thermal ALD of MoSi2 on Mo/Si-terminated tetragonal MoSi2(110) from Mo((CH3)3CN)2(N(CH3)2)2, then SiH3CH3, doses: 10 Pa for 2 s then 100 Pa for 10 s, with 5 s purges / a mean-field microkinetic model on RPBE//rev-vdW-DF2 (worse than guessing on published processes) (remark: this model missed its lab check; growth from the precursor alone may be false; the model has no sink for the precursor's carbon, so any that stays limits growth; no growth of MoSi2, with solid C favoured; that may be false, as this functional puts deposition too far uphill) / net Mo growth per cycle at 100 °C: 0.00 atoms/nm² / net Si growth per cycle at 100 °C: 0.00 atoms/nm² / net Mo growth per cycle at 200 °C: 0.00 atoms/nm² / net Si growth per cycle at 200 °C: 0.00 atoms/nm² / net Mo growth per cycle at 300 °C: 0.00 atoms/nm² / net Si growth per cycle at 300 °C: 0.00 atoms/nm²
thermal Mo ALD on Mo(110) using MoH2(EtCp)2 followed by HCOOH, doses: 10 Pa for 2 s then 100 Pa for 10 s, with 5 s purges / a mean-field microkinetic model on rev-vdW-DF2 (worse than guessing on published processes) (remark: this model missed its lab check; the precursor already loosens a ligand as it lands; the model has no sink for the precursor's carbon, so any that stays limits growth; saturation is unsure, as dense layers rebuild the surface; self-limited growth) / net Mo growth per cycle at 400 °C: 1.5 atoms/nm²